Simulation summary

Q: What does WC give for ScY2Ga2N5 (space group Imm2)?
A: The computed band gap is 1.0 eV.

Q: What does MACE-MPA-0 (machine-learned potential) give for Ca₂MgSbBi (space group Cmc2₁)?
A: The energy of formation is -0.8 eV/atom.

Q: What does MACE-MPA-0 (machine-learned potential) give for Ba₂OHI (space group P1)?
A: The energy relative to the C2/m order is 43.82 meV/atom.

Task: estimate the GAM result for Nb₄VRh₅ intermetallic (space group P4/mmm).
Answer: volume 16 Å³/atom